When the band of the O-H stretch of hydrogen-bonded OH2 bonded to Mg (one mode per cell) at the reacting site before the step Mg-O-H* + HfCl4 → Mg-O-HfCl3* + HCl (earlier: MgCp2 binds at O-H and loses Cp as CpH, then H2O replaces the grafted group's Cp with OH, releasing CpH) on α-cristobalite SiO2(101) with 4.9 single silanols per nm² (1.6 nm² cell) is calculated with rev-vdW-DF2 (remark: such values missed their lab check in r2SCAN+rVV10; other bonds also changed, which the equation doesn't show), the wave number (harmonic) is 3121 cm^-1.